otherwise bare ZrN(100) slab with adsorbed ClSiMe3, molecular adsorption, coverage 0.73 nm⁻²
functional: r2SCAN+rVV10
remark: the program warned about an electronic state; at best metastable, as a reacted form is lower in r2SCAN+rVV10
shortest bond from adsorbate Cl to surface Zr: 2.88 Å
largest change in Si-Cl bond length on adsorption: 0.034 Å